DFT results

[r2SCAN] amorphous 1:4:1 indium-gallium-zinc oxide, O atom (bonded to 2 Ga and 1 Zn at 1.87 to 2.00 Å), defect-free, quenched sample 4 (remark: such values missed their lab check; a learned potential made the glass): ¹⁷O QCC (C_Q) = 5.19 MHz, η (EFG) = 0.34
[HSE06 on r²SCAN geometries] amorphous 2:1:3 indium-gallium-zinc oxide, O atom (bonded to 1 In, 1 Ga and 2 Zn; 2.89 Å from the defect) at an O vacancy holding one H (charge +1; as H on metal; the missing O was bonded to 3 In and 1 Zn; nearest metals In at 2.0 Å, Zn at 2.3 Å, In at 2.4 Å, In at 2.5 Å and Zn at 2.8 Å) (remark: such values missed their lab check; a learned potential made the glass): ¹⁷O QCC (C_Q) = -2.50 MHz